DFT results

## Zn₄SeS₃ [P4̄3m], gallium-on-zinc substitution (Ga(Zn)), ordered phase of the alloy
DFT-r2SCAN results
remark: this charge state isn't settled
Bader charge of the Ga atom (defect charge +1): 1.29 e
Bader charge of the Ga atom (defect charge -1): 0.57 e